First-principles data

transition-state theory on r2SCAN+rVV10 predicts that W(CO)6 adsorbed on a full inhibitor layer of (dimethylamino)trimethylsilane (bound by SiMe3(NMe2) + H* → SiC3H9* + C2H7N; 2.8 per nm²) on amorphous SiO2 surface bearing 4.1 OH groups per nm² (1.45 nm² supercell) (remark: not checked against measurements; one patch of a glass that a learned potential made; the slab has a lower form; with estimated vibrations) has an Arrhenius Ea for molecular desorption at 250 °C of 0.44 eV, a log10 of the pre-exponential for desorption of the adsorbed molecule without reaction, in s⁻¹, at 250 °C of 16.5, a log10[k_des,mol (s⁻¹)] at 150 °C of 11.3, a log10[k_des,mol (s⁻¹)] at 250 °C of 12.3 and a log10[k_des,mol (s⁻¹)] at 350 °C of 13.0.